Calculated properties

Formula, Space group, Case, Theory, Density of states within about 0.2 eV of the Fermi level [states/eV per atom], Mean Fermi velocity [10⁵ m/s]
NbPt, #123, on the lattice of NbRh, BEEF-vdW, 0.784, 5.478